DFT results

| compound | symmetry | functional | PDOS(EF) of barium 5d orbitals per eV per atom of Ba | PDOS(EF) of gallium 4s orbitals per eV per atom of Ga | PDOS(EF) of gallium 4p orbitals per eV per atom of Ga | PDOS(EF) of tin 5s orbitals per eV per atom of Sn | PDOS(EF) of tin 5p orbitals per eV per atom of Sn |
|---|---|---|---|---|---|---|---|
| Ba2GaSn2 | C2/m | DFT (r2SCAN) | 0.35 | 0.038 | 0.15 | 0.022 | 0.29 |